First-principles data

crystal, symmetry, system, method, electronic density of states near the Fermi level (within about 0.2 eV) [states/eV per atom]
CoAl3, Pm-3m, "(111) surface, 13.0 Å film", PBE, 0.443
monoclinic hafnium tantalum selenide Hf3TaSe8, "C2/m, no. 12", "nanosheet, 1 layer", LDA, 0.304